First-principles data

Compound	Case	Theory	Remark	E_TS − E(gas-phase reactant) [eV]
reaction Mo(C₆H₆)₂* → Mo(cyclo[CCHCHCHCHCH])(C₆H₆)* + H* on the (321) surface of Mo precovered with 1.2 C₆H₆ per square nanometre	slab area 1.67 × 10⁻¹⁴ cm² per cell	RPBE//rev-vdW-DF2	DFT didn't follow the whole path	-0.47
reaction Ir(C2H4)2(acac)* → Ir(CH3C(O)CC(CH3)O)(C2H4)2* + H* on Ir(211) precovered with 4.4 Al per nm²	1.82 nm² cell, acac: acetylacetonate	optB88-vdW//rev-vdW-DF2	the same calculation in rev-vdW-DF2 missed its lab check on clean surfaces' barriers; the barrier may be far too high, as the path may not begin at the reactant's lowest pose	-3.05